Computed values

According to harmonic transition-state theory on rev-vdW-DF2, the reaction ring-C6* → chain-C6* on Al-terminated θ-CuAl2(001) (chain-C6: a chain of bare carbon atoms, ring-C6: a ring of bare carbon atoms) (remark: this method missed its lab check on barriers; the surface itself rearranges) has a log10 of the forward rate constant in s⁻¹ (200 °C) of 1.0, a log10 of the forward rate constant in s⁻¹ (300 °C) of 3.2 and a log10 of the forward rate constant in s⁻¹ (400 °C) of 4.8. According to harmonic transition-state theory on r2SCAN+rVV10//rev-vdW-DF2, H loss from adsorbed CH$_{3}$CH(CH$_{3}$)CH$_{3}$ to give CH$_{3}$C(CH$_{3}$)CH$_{3}$* and H* on β-Mo$_{2}$N(001) with Mo/N termination (remark: the same calculation in rev-vdW-DF2 missed its lab check on barriers) has a log10 of the forward rate constant in s⁻¹ (200 °C) of 3.8, a log10 of the forward rate constant in s⁻¹ (300 °C) of 5.3, a log10 of the forward rate constant in s⁻¹ (400 °C) of 6.3, a log10 of the backward rate constant in s⁻¹ (300 °C, per site at unit coverages) of 4.0 and a log10 of the reaction probability per collision from the gas (300 °C) of -4.6. According to harmonic transition-state theory on r2SCAN+rVV10//rev-vdW-DF2, conversion of the ring species cyclo[C(CH$_{2}$CH$_{3}$)CH$_{2}$CH$_{2}$CH$_{2}$CH]* to cyclo[C(CH$_{2}$CH$_{3}$)CH$_{2}$CH$_{2}$CHCH]* with release of H* onto Ir(111) (remark: the same calculation in rev-vdW-DF2 missed its lab check on barriers) has a log10 of the forward rate constant in s⁻¹ (200 °C) of 10.1, a log10 of the forward rate constant in s⁻¹ (300 °C) of 10.6, a log10 of the forward rate constant in s⁻¹ (400 °C) of 11.0, a log10 of the backward rate constant in s⁻¹ (300 °C, per site at unit coverages) of 4.9 and a log10 of the reaction probability per collision from the gas (300 °C) of 0.0. According to harmonic transition-state theory on rev-vdW-DF2, CH$_{3}$N(CH)CH$_{3}$(a) → CH$_{3}$N(CH)CH$_{2}$(a) + H(a) on the Cu(111) facet (remark: this method missed its lab check on barriers) has a log10 of the forward rate constant in s⁻¹ (200 °C) of 2.8, a log10 of the forward rate constant in s⁻¹ (300 °C) of 4.4, a log10 of the forward rate constant in s⁻¹ (400 °C) of 5.6 and a log10 of the backward rate constant in s⁻¹ (300 °C, per site at unit coverages) of 8.5. According to harmonic transition-state theory on RPBE//rev-vdW-DF2, CC(CF$_{3}$)O* dissociation into CF$_{3}$CO* and C* on Rh(211) has a log10 of the forward rate constant in s⁻¹ (200 °C) of 3.0, a log10 of the forward rate constant in s⁻¹ (300 °C) of 4.8, a log10 of the forward rate constant in s⁻¹ (400 °C) of 6.1 and a log10 of the backward rate constant in s⁻¹ (300 °C, per site at unit coverages) of 2.5. At the harmonic transition-state theory on rev-vdW-DF2 level, Al(CH$_{3}$CH(CH$_{2}$)CH$_{3}$)Br$_{2}$* → Al(CH$_{3}$CH(CH$_{2}$)CH$_{3}$)Br* + Br* on the Al/Sc-terminated Al$_{3}$Sc(111) surface (remark: this method missed its lab check on barriers) shows a log10 of the forward rate constant in s⁻¹ (200 °C) of 11.6, a log10 of the forward rate constant in s⁻¹ (300 °C) of 11.7, a log10 of the forward rate constant in s⁻¹ (400 °C) of 11.8, a log10 of the backward rate constant in s⁻¹ (300 °C, per site at unit coverages) of 10.2 and a log10 of the reaction probability per collision from the gas (300 °C) of 0.0. At the harmonic transition-state theory on optB88-vdW//rev-vdW-DF2 level, the reaction MoOCl4* → MoCl4* + O* on Mo(110) precovered with 7.1 CH3 per nm² (1.12 nm² cell) (remark: the same calculation in rev-vdW-DF2 missed its lab check on clean surfaces' barriers; the layer rearranges into a higher form than its reference, and a lower one may exist; the barrier may be too high, as the path starts above the reactants' lowest state; may be too fast, as any rise to the separated fragments isn't counted) shows a log10 of the forward rate constant in s⁻¹ (200 °C) of 3.7, a log10 of the forward rate constant in s⁻¹ (300 °C) of 5.3 and a log10 of the forward rate constant in s⁻¹ (400 °C) of 6.4. According to harmonic transition-state theory on RPBE//rev-vdW-DF2, *C$_{2}$H$_{5}$ → *CH$_{3}$ + *CH$_{2}$ on the Si-terminated (111) facet of NiSi$_{2}$ has a log10 of the forward rate constant in s⁻¹ (200 °C) of -15.4, a log10 of the forward rate constant in s⁻¹ (300 °C) of -10.4, a log10 of the forward rate constant in s⁻¹ (400 °C) of -6.9 and a log10 of the backward rate constant in s⁻¹ (300 °C, per site at unit coverages) of -6.2. At the harmonic transition-state theory on RPBE//rev-vdW-DF2 level, the reaction Ru(chd)(CO)3* → Ru(CO)3* + chd* on Ru(0001) (chd: 1,3-cyclohexadiene) (remark: only an estimate, as no saddle converged) shows a log10 of the forward rate constant in s⁻¹ (200 °C) of -6.7, a log10 of the forward rate constant in s⁻¹ (300 °C) of -3.1, a log10 of the forward rate constant in s⁻¹ (400 °C) of -0.6, a log10 of the backward rate constant in s⁻¹ (300 °C, per site at unit coverages) of -7.7 and a log10 of the reaction probability per collision from the gas (300 °C) of -13.3. At the harmonic transition-state theory on rev-vdW-DF2 level, the reaction EtCpH* → (EtCp)* + H* on Al/Ni-terminated NiAl(110) (EtCpH: 1-ethylcyclopentadiene) (remark: this method missed its lab check on barriers) shows a log10 of the forward rate constant in s⁻¹ (200 °C) of 9.7, a log10 of the forward rate constant in s⁻¹ (300 °C) of 10.4, a log10 of the forward rate constant in s⁻¹ (400 °C) of 10.8, a log10 of the backward rate constant in s⁻¹ (300 °C, per site at unit coverages) of 7.7 and a log10 of the reaction probability per collision from the gas (300 °C) of -1.0. At the harmonic transition-state theory on RPBE//rev-vdW-DF2 level, the reaction Ni(acac)2* + H* → Ni(acac)* + Hacac* on Ni/Si-terminated NiSi(111) (Hacac: acetylacetone (enol), acac: acetylacetonate) (remark: an adsorbed state has a lower form, perhaps behind a barrier; only an estimate, as no saddle converged) shows a log10 of the forward rate constant in s⁻¹ (200 °C, per site at unit coverages) of 4.5, a log10 of the forward rate constant in s⁻¹ (300 °C, per site at unit coverages) of 5.8 and a log10 of the forward rate constant in s⁻¹ (400 °C, per site at unit coverages) of 6.8. According to harmonic transition-state theory on RPBE//rev-vdW-DF2, the reaction Pt(CH3)3(Cp)* → Pt(CH2)(CH3)2(Cp)* + H* on Si-terminated PtSi(011) (axes b < a < c) (remark: the reactant is unbound in this method, so this means little) has a log10 of the forward rate constant in s⁻¹ (200 °C) of -1.1, a log10 of the forward rate constant in s⁻¹ (300 °C) of 1.2 and a log10 of the forward rate constant in s⁻¹ (400 °C) of 2.7.